Mg2PdZn intermetallic [P4/mmm, No. 123] was studied in revPBE, where its density of states within about 0.2 eV of the Fermi level equals 0.297 states/eV per atom.

PtPdSi2 (platinum palladium silicide) [Pmn21, No. 31] was studied in DFT (PBE), where its density of states within about 0.2 eV of the Fermi level equals 0.225 states/eV per atom.

Within DFT (PBEsol), a (110)-oriented surface of tantalum monocarbide [F-43m, No. 216] (11.9-Å-thick slab) is found to have a density of states within about 0.2 eV of the Fermi level of 0.390 states/eV per atom.

Within DFT (PBE), B2 IrAl [Pm-3m] (remark: doubtful) is found to have a density of states within about 0.2 eV of the Fermi level of 0.262 states/eV per atom.

Within DFT (PBE), a (110)-oriented surface of body-centered cubic niobium metal (18.5-Å-thick slab) is found to have a density of states within about 0.2 eV of the Fermi level of 1.375 states/eV per atom.

A (001)-oriented surface of W2Mo intermetallic [Fmmm, No. 69] (20.0-Å-thick slab) was studied in r2SCAN meta-GGA, where its density of states within about 0.2 eV of the Fermi level equals 0.544 states/eV per atom.

Within DFT (PBE), a (110)-oriented surface of tetragonal lanthanum dicarbide (16.8-Å-thick slab) is found to have a density of states within about 0.2 eV of the Fermi level of 0.359 states/eV per atom.

As measured, MnPtSb (F-43m) has an ordered moment of 4.02 μB (half-Heusler, for Mn, spin moment only, XMCD sum rules). MnPtSb (manganese platinum antimonide) [F-43m, No. 216] was studied in BLYP, where its density of states within about 0.2 eV of the Fermi level equals 0.284 states/eV per atom, its mean Fermi velocity equals 7.316 10⁵ m/s, its spin polarisation near the Fermi level equals 72.04 % and its largest spin moment on one atom equals 3.882 μB.

Within AM05, ordered Ta0.5Nb0.5B [Amm2, No. 38] is found to have a density of states within about 0.2 eV of the Fermi level of 0.225 states/eV per atom.

The (010) surface of Pt2GeSi [Pmc21] (6.0 Å film) was studied in DFT (PBE), where its density of states within about 0.2 eV of the Fermi level equals 0.540 states/eV per atom.

Within optB88-vdW, WZrSi2 (tungsten zirconium silicide) [Pmc21, No. 26] is found to have a density of states within about 0.2 eV of the Fermi level of 0.616 states/eV per atom.

Within PBE+D3(BJ), a sheet of HfTiS2Se2 [Pm] (1 layer) (remark: doubtful) is found to have a density of states within about 0.2 eV of the Fermi level of 0.091 states/eV per atom.

Within r2SCAN+rVV10, a free-standing 2D crystal of PdTa2S4Se2 [Cm, No. 8] (1-layer slab) is found to have a density of states within about 0.2 eV of the Fermi level of 0.140 states/eV per atom.

Within MS2, 2H-tantalum(IV) sulfide [P63/mmc, No. 194] is found to have a density of states within about 0.2 eV of the Fermi level of 0.738 states/eV per atom.

Within DFT-LDA, a (11-20)-oriented surface of SnHfGe2 (tin hafnium germanide) [R3m, No. 160] (4.3-Å-thick slab) (remark: doubtful: the cells may differ in a second way, such as a distortion that only some of them made, so their differences needn't come from the stated change) is found to have a density of states within about 0.2 eV of the Fermi level of 0.548 states/eV per atom.

A (010)-oriented surface of CoNiGe2 (cobalt nickel germanide) [Pmc21, No. 26] (11.9-Å-thick slab) was studied in DFT-LDA, where its density of states within about 0.2 eV of the Fermi level equals 0.409 states/eV per atom.

A (11-20)-oriented surface of ordered W0.5Mo0.5N [P3m1, No. 156] (4.4-Å-thick slab) was studied in DFT (PBE), where its density of states within about 0.2 eV of the Fermi level equals 0.490 states/eV per atom.

A (001)-oriented surface of W5Mo2 intermetallic [C2/m, No. 12] (5.3-Å-thick slab) was studied in optB88-vdW, where its density of states within about 0.2 eV of the Fermi level equals 1.134 states/eV per atom.

Within r2SCAN meta-GGA, a (11-20)-oriented surface of AlCu intermetallic [P-6m2, No. 187] (6.9-Å-thick slab) is found to have a density of states within about 0.2 eV of the Fermi level of 0.323 states/eV per atom.

A (100)-oriented surface of C54 titanium digermanide [Fddd, No. 70] (4.9-Å-thick slab) was studied in rev-vdW-DF2, where its density of states within about 0.2 eV of the Fermi level equals 0.568 states/eV per atom.

A (100)-oriented surface of PtCu5 intermetallic [C2/m, No. 12] (15.7-Å-thick slab) was studied in DFT (PBEsol), where its density of states within about 0.2 eV of the Fermi level equals 0.357 states/eV per atom.

A (10-10)-oriented surface of Ta2ZrN3 (tantalum zirconium nitride) [P-62m, No. 189] (4.6-Å-thick slab) was studied in r2SCAN meta-GGA, where its density of states within about 0.2 eV of the Fermi level equals 0.350 states/eV per atom.

A (101)-oriented surface of LaRu2P2 (lanthanum ruthenium phosphide) [I4/mmm, No. 139] (11.3-Å-thick slab) was studied in r2SCAN+rVV10, where its density of states within about 0.2 eV of the Fermi level equals 0.671 states/eV per atom.

Within DFT (PBE), a (110)-oriented surface of ScTaMnCo intermetallic [P4mm, No. 99] (8.6-Å-thick slab) (remark: doubtful) is found to have a density of states within about 0.2 eV of the Fermi level of 1.150 states/eV per atom.

Within r2SCAN meta-GGA, a (110)-oriented surface of PtNiZn2 intermetallic [Pmmm, No. 47] (10.7-Å-thick slab) is found to have a density of states within about 0.2 eV of the Fermi level of 0.376 states/eV per atom.

A (11-20)-oriented surface of L11 NiCu (3.7-Å-thick slab) was studied in DFT (PBEsol), where its density of states within about 0.2 eV of the Fermi level equals 1.647 states/eV per atom.

Within DFT-LDA, Mn2VSbTe5 [P3m1, No. 156] is found to have a density of states within about 0.2 eV of the Fermi level of 0.608 states/eV per atom, a spin polarisation near the Fermi level of 63.27 % and a largest spin moment on one atom of 4.529 μB.

The (100) surface of Ta5Nb [P2/m] (11.4 Å film) was studied in r2SCAN meta-GGA, where its density of states within about 0.2 eV of the Fermi level equals 1.053 states/eV per atom.

A (0001)-oriented surface of Sr3CrN3 (strontium chromium nitride) [P63/m, No. 176] (13.0-Å-thick slab) was studied in DFT (PBEsol) (remark: doubtful: a reported test of magnetic order or of stability may not show what is said of it), where its density of states within about 0.2 eV of the Fermi level equals 0.229 states/eV per atom.

A (111)-oriented surface of L12 PtCu3 (4.3-Å-thick slab) was studied in DFT (PBEsol) (remark: doubtful), where its density of states within about 0.2 eV of the Fermi level equals 0.470 states/eV per atom.

Within DFT (PBE), the (100) surface of LaIrGe3 [I4mm] (4.5 Å film) is found to have a density of states within about 0.2 eV of the Fermi level of 0.666 states/eV per atom.

Within DFT (PBE), a (010)-oriented surface of Ni2PI [Cm, No. 8] (3.7-Å-thick slab) is found to have a density of states within about 0.2 eV of the Fermi level of 0.445 states/eV per atom.